Q: What does r2SCAN+rVV10 give for a single layer of SnS-type GeSe (at -2% strain along the armchair axis with the other axis held, uniform polarization reversal at fixed lattice, s is the path length over all atoms) (remark: not checked against measurements; the gap closes away from the polar form, so it's sensitive to the k-mesh)?
A: The E_rel at s = 0.15 Å (reference: s = 0) is 33.3 meV per 4-atom cell, the E_rel at s = 0.37 Å (reference: s = 0) is 232.5 meV per 4-atom cell, the E_rel at s = 0.56 Å (reference: s = 0) is 328.3 meV per 4-atom cell, the E_rel at s = 0.82 Å (reference: s = 0) is 227.9 meV per 4-atom cell and the E_rel at s = 0.99 Å (reference: s = 0) is 210.4 meV per 4-atom cell.